{"compound": "surface-fluorinated (1̄11)-oriented monoclinic HfO₂ (fluorine areal density 18.3 nm⁻²)", "system": "surface Hf atom (bonded to 4 F and 4 O; 2.2 Å below the adsorbate-free surface's top heavy atom) beside intact adsorbed RuO4, adsorbate coverage of 0.76 per nm²", "method": "r2SCAN+rVV10", "remark": "the surface is metastable, as it has a lower form; a bond of the surface opens", "length of the shortest hafnium–fluorine bond [Å]": 1.92, "longest Hf–F bond [Å]": 2.22, "length of the shortest hafnium–oxygen bond [Å]": 2.09, "longest Hf–O bond [Å]": 2.40}
{"compound": "(101)-oriented α-cristobalite SiO₂ with surface concentrations of 2.4 × 10¹⁴ OSi(CH3)3/cm² and 2.4 × 10¹⁴ OH/cm²", "system": "Hf atom (bonded to 4 F, and to O of the surface) of intact adsorbed HfF4, adsorbate coverage of 0.61 per nm²", "method": "r2SCAN+rVV10", "remark": "one of several forms of this termination", "length of the shortest hafnium–fluorine bond [Å]": 1.90, "longest Hf–F bond [Å]": 1.93, "Hf–O bond length to the surface [Å]": 2.31, "height along the surface normal, measured from the adsorbate-free slab's topmost heavy atom [Å]": -1.5}